{"formula": "gaseous PtH⁺", "case": "singlet, cation of: platinum monohydride", "xc": "r²SCAN-D4//ωB97X-D3(BJ)", "remark": "the ion may have a lower form", "electronic energy of the triplet relative to the singlet [eV]": 0.05}
{"formula": "SiClF₃ on the mixed cobalt/silicon-terminated CoSi (100) surface", "xc": "RPBE//rev-vdW-DF2", "remark": "the same calculation in rev-vdW-DF2 missed its lab check", "adsorption energy (negative if bound) [eV]": 0.21, "formation energy (against HF(g), SiH4(g), HCl(g) and H2(g)) [eV]": -3.95}
{"formula": "InGaZnO₄ in a low-density amorphous state at 5.53 g/cm³", "case": "O atom (bonded to 1 In, 1 Ga and 2 Zn; 3.15 Å from the defect) at interstitial H (charge +1; as a hydroxyl; nearest metals In at 2.6 Å, In at 2.6 Å, Zn at 2.8 Å, Ga at 3.0 Å and Ga at 3.0 Å)", "xc": "r²SCAN", "remark": "not checked against measurements; a learned potential made the glass; without the cell's charged background, about 0.2 eV higher per unit of positive charge; with the core hole its sign may differ", "initial-state O 1s binding-energy shift (relative to its element's mean in the defect-free film) [eV]": 0.44, "initial-state O 1s binding-energy shift (relative to the same atom without the defect) [eV]": 0.36}
{"formula": "Y- and Nb-codoped o-ZrO₂ (Pca2₁), Y at 12.5% and Nb at 12.5% of the cation sublattice", "case": "cell and ions relaxed to zero stress, single Zr₂₄Y₄Nb₄O₆₄ SQS cell", "xc": "GGA-PBEsol", "remark": "not checked against measurements", "mean optical permittivity": 5.59}